crystal & space group & system & functional & remark & E_f [eV] \\
\hline
AlMoV6 & Pm-3 & neutral Mo antisite on the vanadium site (Mo_V), 32-atom cell, chemical potentials of the pure elements & GGA-PBEsol & - & -0.12 \\
CdK2AsH & P2_1/m & neutral H vacancy (V_H), 30-atom cell, chemical potentials of the pure elements & r2SCAN meta-GGA & - & 0.80 \\
Ti2TaAg3Al6 & I4mm & neutral Ti-on-Ta antisite, 48-atom cell, from the pure elements & PET-MAD-S 1.6 (machine-learned potential) & - & -0.24 \\
PtHfSr2O6 & C2/m & neutral interstitial Pt (Pt_i), 30-atom cell, chemical potentials of the pure elements & HSE06 hybrid DFT & doubtful: it includes the strain energy of another functional's geometry & 5.64 \\
CuAu2Pd5 & Pbam & neutral Pd vacancy (V_Pd) (site 3 of 3), 32-atom cell, chemical potentials of the pure elements & r2SCAN meta-GGA & - & 1.16 \\
La2RuPd & Fm-3m & neutral Ru-on-La antisite, 32-atom cell, from the pure elements & TM & doubtful: it includes the strain energy of another functional's geometry & 2.65 \\
Sb2SnSe5 & P1 & neutral Sb vacancy (V_Sb) (site 1 of 2), 32-atom cell, chemical potentials of the pure elements & HSE06+D3(BJ) & doubtful: it includes the strain energy of another functional's geometry & 1.65 \\
ordered In0.5Ga0.5P0.25Sb0.75 & P3m1 & neutral P antisite on the In site (P_In) (next to 4 Sb), 32-atom cell, chemical potentials of the pure elements & r2SCAN meta-GGA & - & 1.68 \\